Calculated properties

Q: What does PBE+D3(BJ) give for SnSSe (R3m)?
A: The ρ is 5.627 g/cm3, the mean NN distance is 2.711 Å, the lattice parameter a is 3.729 Å, the c is 16.89 Å and the mean Sn-site bond distance (CN = 6) is 2.727 Å.